First-principles data

- Bi₅O₂S₅ [C2/m]: r²SCAN, from the optical spectrum Drude plasma frequency 1.78 eV
- intermetallic Sc₅NiPb₃ [P6₃/mcm]: r²SCAN, from the optical spectrum Drude plasma frequency 2.20 eV